First-principles data

DFT (r2SCAN) predicts that CaAlSiO4F (space group C2/c) has a single-crystal elastic constant C11 of 250 GPa, a single-crystal elastic constant C12 of 84.1 GPa, a single-crystal elastic constant C13 of 71.8 GPa, a single-crystal elastic constant C22 of 355 GPa, a single-crystal elastic constant C23 of 82.2 GPa and a single-crystal elastic constant C33 of 230 GPa.
DFT (r2SCAN) gives Pd2RhSn (space group P4/mmm) a single-crystal elastic constant C11 of 234 GPa, a single-crystal elastic constant C12 of 169 GPa, a single-crystal elastic constant C13 of 153 GPa, a single-crystal elastic constant C33 of 241 GPa, a single-crystal elastic constant C44 of 68.5 GPa and a single-crystal elastic constant C66 of 80.9 GPa.
r2SCAN+rVV10 gives O21S6Sb2 (space group P-1) a single-crystal elastic constant C11 of 66.7 GPa, a single-crystal elastic constant C12 of 17.3 GPa, a single-crystal elastic constant C13 of 15.9 GPa, a single-crystal elastic constant C22 of 45.0 GPa, a single-crystal elastic constant C23 of 19.1 GPa and a single-crystal elastic constant C33 of 33.0 GPa.
DFT (r2SCAN) gives IrTa4W3 (space group Pmmm) a single-crystal elastic constant C44 of 139 GPa, a single-crystal elastic constant C55 of 97.2 GPa and a single-crystal elastic constant C66 of 103 GPa.